We ran LDA on IrPtGe2Si2 [R-3m] and found that its density of electronic states g(E) within roughly 0.2 eV on either side of the Fermi level is 0.216 states/eV per atom.
We ran r2SCAN on La2Rh3Cd [R-3m] and found that its density of electronic states g(E) within roughly 0.2 eV on either side of the Fermi level is 0.543 states/eV per atom, its isotropic shear modulus μ (Hill approximation) is 32.33 GPa, its aggregate Young's modulus Y (VRH) is 88.20 GPa, its elastic stiffness c11 is 151.2 GPa, its elastic stiffness c12 is 54.76 GPa and its elastic stiffness c13 is 100.9 GPa.